Ba2TiOF6 (C2/m, No. 12) by r2SCAN+U+rVV10 (remark: or more) => largest principal value of the conduction-band effective mass tensor 50 m₀, m_h* along the lightest direction 50.00 m₀, hole effective mass in the heaviest direction 50 m₀
PZT 25/75 (I4mm, No. 107) by a calculation of effective masses (r2SCAN on HSE06's structure, without spin-orbit coupling) (remark: or more) => largest principal value of the conduction-band effective mass tensor 50 m₀
CsCl3 (Pnma, No. 62) by a calculation of effective masses (r2SCAN on HSE06's structure, without spin-orbit coupling) (remark: or more) => largest principal value of the conduction-band effective mass tensor 50 m₀, hole effective mass in the heaviest direction 50 m₀